Computed values

With DFT-r2SCAN, we obtain for rhombohedral BaTiO3 (+1.6% biaxial strain in the (11-20) plane, other dimensions held) a static dielectric constant of 29.4. Measurements on unstrained BaTiO3 (trigonal, R3m) find a static permittivity of 500 (173 to 203 K, approximate, below 1e8 Hz).
With DFT-r2SCAN, we obtain for MgLaCuP2 [P3m1] (-1.6% biaxial strain in the (11-20) plane) a static dielectric constant of 19.2.